Within transition-state theory on optB88-vdW//r²SCAN+rVV10 (no better than guessing on published processes), the initial uptake of HfCl4 after the inhibitor diethyl disulfide (100 Pa; a full layer wherever it stays) on W(110) (bare) against a-Si₃N₄ terminated by NH₂ at 4.3 per nm² and NH at 4.3 per nm² (under 10 Pa of precursor) (remark: r2SCAN+rVV10 missed its lab check on sticking probabilities; first steps on ideal surfaces, not a film's selectivity; one patch of a glass that a learned potential made; the limits are for a further step that takes 1 s or no time; the slab has a lower form; this approach missed its lab check on selectivity; uptake on Si3N4 may be too high; uptake on W(110) is rough) is found to have a lower limit of log10 of the uptake rate on W(110) over that on Si3N4 (150 °C) of -13.7, a lower limit of log10 of the uptake rate on W(110) over that on Si3N4 (250 °C) of -14.5, a lower limit of log10 of the uptake rate on W(110) over that on Si3N4 (350 °C) of -15.1, a upper limit of log10 of the uptake rate on W(110) over that on Si3N4 (150 °C) of -3.5, a upper limit of log10 of the uptake rate on W(110) over that on Si3N4 (250 °C) of -3.7 and a upper limit of log10 of the uptake rate on W(110) over that on Si3N4 (350 °C) of -3.8.